With dielectric-dependent PBE0, we obtain for a Sc₀.₈Al₀.₂O₁.₅ gate dielectric on 4H-SiC (remark: a learned potential made the glass) a theoretical insulator gap of 6.04 eV.

With r2SCAN+rVV10 with HSE06 band edges, we obtain for Pmc21 ScAlN2(110) [wurtzite (10-10)] on Fm-3m CaO(100), fit 2 a valence offset (film less substrate) of 1.48 eV and a conduction offset (film less substrate) of 0.382 eV.

With r2SCAN+rVV10 with HSE06 band edges, we obtain for Mo (110)/monolayer MoSi₂N₄ (remark: this method failed a lab check: a barrier's change between two contacts, against spectra) an electron barrier of -0.0181 eV and a hole barrier of 2.40 eV.

With r2SCAN+rVV10, we obtain for P4/nmm ZrS(001) on R-3m KYS2(10-14) (remark: this method failed a lab check: work of separation) a work of separation of 0.480 J/m².